{"formula": "SnLa2Te", "sg": "C2/c, monoclinic", "xc": "r²SCAN+rVV10", "ω_p [eV]": 1.33, "Fermi velocity v_F (rms) [×10⁵ m/s]": 3.67, "electrical resistivity times electron MFP [×10⁻¹⁶ Ω m²]": 109, "smallest principal plasma frequency [eV]": 1.21, "ħω_p (max) [eV]": 1.45, "ρλ along the most favorable axis [×10⁻¹⁶ Ω m²]": 88.7}